Computed values

- AuCsSe$_{2}$ [P4/mbm, no. 127], pressurized to 1.5 GPa: DFT (PBEsol) average electron effective mass 0.49 m₀
- NiPt$_{2}$Hf$_{3}$Ge$_{3}$ [P3m1, no. 156]: HSEsol+SOC average electron effective mass 0.85 m₀
- Ag₂MgSiTe₄ [I4̄2m], -0.5% strain applied along the [110] axis: HSE06 hybrid DFT average electron effective mass 0.16 m₀
- wurtzite-kesterite ZnCu$_{2}$SiS$_{4}$, biaxially strained by -4.5% in the (001) plane, cell otherwise fixed: DFT (PBEsol) (remark: doubtful) average electron effective mass 0.38 m₀